Calculated properties

crystal	case	method	remark	number of contacts from film Sc to electrode Hf, normalized by interface area [per nm²]	shortest Sc(film)–Hf(electrode) distance [Å]	mean interfacial bond length between film Sc and electrode Hf [Å]
wurtzite Ga₀.₆₇Sc₀.₃₃N(0001) capacitor with Hf(0001) electrodes under short-circuit boundary conditions	8 cation planes thick, ordered alloy with zigzag chains of the rarer cation, hcp Hf strained to fit the film, single domain, at the interface that the polarization points away from	r2SCAN+rVV10	not checked against measurements; an interface reacted; the film reconstructed here	14.1	3.16	3.52